First-principles data

compound & space group & case & expt. & method & remark & result \\
\hline
ordered Sc0.5In0.5N & #156 & - & - & r2SCAN meta-GGA & - & calculated direct band gap 1.791 eV \\
Co2 Yb1 & #227 & +2% (001) biaxial strain & - & GGA-PBEsol & without LO-TO splitting & highest optical phonon frequency at Γ 265 1/cm \\
molybdenum triboride & #166 & +1.6% (0001) biaxial strain & - & HSE12s & - & min. optical phonon freq. at Γ (imag. as negative) 259.6 1/cm \\
In1 La2 O1 Sc1 & #123 & - & - & r²SCAN+rVV10 & - & average volume per atom 23.5 Å³/atom \\
Nb1 Re2 Zr1 & #123 & [100], [001] shear strain component = +3.38% & - & DFT-LDA & without LO-TO splitting & highest optical phonon frequency at Γ 289 1/cm \\
Cs1 O2 Sb1 & #15 & - & - & HSE06 hybrid DFT & - & calculated band-gap energy 3.35 eV \\
ordered Sc0.125Ga0.75Al0.125N & #111 & - & - & HSE06 hybrid DFT & - & calculated direct band gap 3.702 eV \\
Na3LiH4Se4 & P1 & - & - & r²SCAN+D3(BJ) & - & effective mass of electrons 0.39 m_0 \\
Cu1 Ga2 Mo2 Ni2 Ru1 & #21 & - & - & PET-OMat-S (machine-learned potential) & without LO-TO splitting & highest optical phonon frequency at Γ 270 1/cm \\
lithium peroxide & #12 & under uniaxial strain of -1.2% in the [010] direction & - & GAM & - & energy relative to the unstrained structure 0.565 meV per atom; σ (uniaxial, tension positive) -1.089 GPa \\
sodium aluminum molybdate & #164 & - & NaAlMo2O8 (monoclinic, C2/c): optical gap = 4.5 eV (ceramic, diffuse reflectance) & LC-ωPBE & - & calculated direct band gap 11.33 eV; Voigt–Reuss–Hill shear modulus 34.89 GPa; Hill-averaged Young's modulus 86.26 GPa; elastic constant C11 160.6 GPa; elastic constant C12 68.37 GPa; elastic constant C13 22.10 GPa \\
Ge2 Hf1 Nb1 & #166 & - & - & r2SCAN meta-GGA & - & mean density of states in a window of roughly ±0.2 eV centred on E_F 0.536 states/eV per atom; mean Fermi speed 4.201 10⁵ m/s; orientationally averaged unscreened plasma frequency 3.932 eV; intraband plasma frequency ω_p (E ∥ ab) 4.056 eV; c-axis unscreened plasma energy 3.670 eV; orientation-averaged ρλ product 15.62 10⁻¹⁶ Ω m² \\
TiAuZn2 & P4/mmm & - & - & DFT-LDA & - & calculated band-gap energy 0.00 eV \\
Cu1 Mg1 Ni1 Zn1 & #216 & - & - & PET-OMat-S (machine-learned potential) & without LO-TO splitting & highest optical phonon frequency at Γ 300 1/cm \\
In1 Ta3 & #123 & +2.4% (100) biaxial strain & - & HISS+SOC & - & min. optical phonon freq. at Γ (imag. as negative) 107.5 1/cm \\
As2 B2 Ga1 N1 & #156 & under 1.5 GPa & - & HSE06 hybrid DFT & - & unit-cell parameter a 3.308 Å; lattice parameter c 8.163 Å; density 5.479 g/cm³; average nearest-neighbor distance ⟨d_NN⟩ 1.875 Å; shortest bond length from N to its first coordination sphere 1.559 Å; d_max from N to its first coordination shell 1.559 Å \\